Computed values

When the aqueous equilibrium [Sn(H2O)5]²⁺ + C6H5O7³⁻ ⇌ [Sn(C6H5O7)(H2O)]⁻ + 4 H2O (ligand, in any protonation state: citrate) is calculated with PBE0-D3(BJ)/SMD//B3LYP-D4 with no outer waters (remark: the same calculation in ωB97M-V/SMD missed its lab check; the method's mean absolute error on like measurements is 8.8 log units), the base-10 logarithm of the binding constant K at 25 °C is 30.5.